Calculated properties

[DFT (PBE)] WCrO6 (space group P4mm) (remark: doubtful): V/N = 14.2 Å³/atom
[DFT (PBEsol)] rhombohedral Sn3TiS8 (space group R-3m) (remark: without LO-TO splitting): highest Γ-point phonon frequency = 331 cm⁻¹